Within harmonic transition-state theory on r2SCAN+rVV10//rev-vdW-DF2, the reaction CH2NH* → CH2* + NH* on Al/Sc-terminated Al3Sc(111) (remark: the same calculation in rev-vdW-DF2 missed its lab check on barriers) is found to have a log10 of the forward rate constant in s⁻¹ (200 °C) of 2.5, a log10 of the forward rate constant in s⁻¹ (300 °C) of 4.4, a log10 of the forward rate constant in s⁻¹ (400 °C) of 5.8, a log10 of the backward rate constant in s⁻¹ (300 °C, per site at unit coverages) of -6.8 and a log10 of the reaction probability per collision from the gas (300 °C) of 0.0.